Computed values

compound; system; theory; remark; Ru 3d5/2 core-level binding energy (CLBE, Fermi-level reference, aligned to one measured peak) [eV]; binding energy offset of the ruthenium 3d5/2 photoemission peak from the substrate's own peak [eV]
Ru(0001), with a quarter layer of O in hcp hollows (2×2); "surface Ru atom (bonded to H and 9 Ru; 1.2 Å below the adsorbate-free surface's top heavy atom) beside the adsorbed product of the step N2H4 → NHNH2* + H* (N2H4 dissociates at a bond to H), coverage 0.99 per nm²"; PBEsol ΔSCF on r2SCAN+rVV10 geometries; the product may have lower forms; 279.55; -0.44